Computed values

[PBE0-D3(BJ)/SMD//B3LYP-D4 with no outer waters and a literature proton hydration energy] ionization of [MoO2(C6H7O7)(OH)] in water to its conjugate base [MoO2(C6H6O7)(OH)]⁻ and H⁺, ligand, in any protonation state: citrate (remark: the same calculation in ωB97M-V/SMD missed its lab check; the method's mean absolute error on like measurements is 4.1 log units): acid dissociation exponent at 25 °C = -3.2